Calculated properties

| crystal | symmetry | system | functional | theoretical energy gap [eV] |
|---|---|---|---|---|
| Al$_3$GaC$_3$ | Pm | - | r2SCAN0 | 2.98 |
| Zr$_3$Cr$_2$N$_5$ | C2/m | (1 0 0) face, d$_{slab}$ = 13.1 Å | hybrid DFT (HSE06) | 0.00 |